Computed values

At the r²SCAN+rVV10 level, RbAgPu2S4 in Cmcm shows an occupation n_4p per Rb atom of 6.0, a band center ε_4p − E_VBM of occupied Rb states of -11.41 eV, an occupation n_4d per Ag atom of 9.7, a band center ε_4d − E_VBM of occupied Ag states of -4.91 eV, an occupation n_6d per Pu atom of 2.0 and an occupation n_5f per Pu atom of 5.3. According to DFT-r2SCAN, Sr2Pt4Zn3In in P-4m2 has a N(EF) with SOC of 0.34 per eV per atom. According to DFT-r2SCAN, Sr2PbZrO6 in P21/c has an n-type DOS effective mass of 0.54 m_e, an electron effective density of states (Nc) at 300 K of 1e+19 per cm³, an energy of the next conduction band above the lowest one of 0.00 eV, a mh* of 2.9 m_e, a DOS effective mass m*_DOS (holes) of 8.2 m_e and a Nv at 300 K of 5.9e+20 per cm³. According to DFT-r2SCAN, Pd4PtAu in P4/mmm has an abs. cross section per particle volume (small sphere in water, 400–700 nm) of 16 μm²/μm³ and an abs. cross section per particle volume (small sphere in water, 700–1350 nm) of 3.0 μm²/μm³. According to r²SCAN+rVV10, MgPTe3 in R-3 has a stiffness matrix element C11 of 73.4 GPa, a stiffness matrix element C12 of 19.1 GPa, a stiffness matrix element C13 of 9.7 GPa, a stiffness matrix element C33 of 26.4 GPa, a stiffness matrix element C44 of 10.7 GPa and a stiffness matrix element C14 of -0.3 GPa. According to r²SCAN+U, CaAg2CrF8 in P2/m has an E_form of -2.58 eV/atom. According to DFT-r2SCAN, Mg5PdAg4 in P4/mmm has an imaginary part of the dielectric constant due to interband transitions at 3 eV of 4.8 and an imaginary part of the dielectric constant due to interband transitions at 5 eV of 2.6. According to DFT-r2SCAN, MgPtBi in F-43m has a plasma frequency of 5.95 eV, an rms Fermi velocity ⟨v_F²⟩^(1/2) of 9.09 ×10⁵ m/s and an electrical resistivity times electron MFP of 13.1 ×10⁻¹⁶ Ω m². At the r²SCAN+rVV10 level, C30H30CoF6N6O2 in P-1 shows a spin splitting between the valence band edges of 0.33 eV and an opposite-spin CBM relative to the overall CBM of 0.53 eV. According to DFT-r2SCAN, La2Pd3ZnSi4 in P-4m2 has an average Bader volume per La atom of 20.9 Å3, an average Bader volume per Pd atom of 20.5 Å3, an average Bader volume per Zn atom of 14.8 Å3 and an average Bader volume per Si atom of 16.4 Å3. According to r²SCAN+U, GaCrNbO6 in P42nm has an in-plane (ab) electron effective mass of 6.2 m_e and an electron effective mass me* along the c direction of 7.6 m_e. At the DFT-r2SCAN level, LaAu4Al4 in P42/nmc shows an occupation n_5d per La atom of 2.1, an occupied La 5d band centre relative to EF of -2.48 eV, an occupation n_4f per La atom of 0.2, an occupied La 4f band centre relative to EF of -2.04 eV, an occupation n_5d per Au atom of 9.6 and an occupied Au 5d band centre relative to EF of -5.53 eV.